Simulation summary

- La2Ir4ZnGe3 (P-4m2): r²SCAN formation energy -0.82 eV per atom
- cubic CoMn5S8 (F-43m, cubic): r²SCAN formation energy -0.88 eV per atom
- monoclinic SrSbAs (Pm, monoclinic): r2SCAN+rVV10 formation energy -0.85 eV per atom
- orthorhombic LaPt4Zn (Cmmm, orthorhombic): r²SCAN formation energy -0.91 eV per atom
- Yb3Rh3Ga8 (Immm): r²SCAN formation energy -0.70 eV per atom
- monoclinic Sr3FeSb2O9 (C2/m, monoclinic): r2SCAN+U formation energy -2.39 eV per atom
- monoclinic Na2NdDyS4 (P2/m, monoclinic): r²SCAN formation energy -2.11 eV per atom
- monoclinic CaCeI4 (P2/m, monoclinic): r2SCAN+rVV10 formation energy -1.64 eV per atom
- CaLa3Pd8 (R3m): r²SCAN formation energy -0.80 eV per atom
- DyFeGe2 (P21/m): r²SCAN formation energy -0.48 eV per atom
- monoclinic Mo2Cr4Al3C3 (C2/c, monoclinic): r²SCAN formation energy -0.14 eV per atom
- Zr2Pd9In (I4mm): r²SCAN formation energy -0.72 eV per atom